DFT results

Q: What does PW91 give for Mn2FeNbO6 (space group #146) (remark: not the ground state)?
A: The near-Fermi-level density of states (DOS, window half-width ≈ 0.2 eV) is 0.409 states/eV per atom, the spin polarisation near the Fermi level is -78.46 % and the maximum local spin moment is 3.946 Bohr magnetons.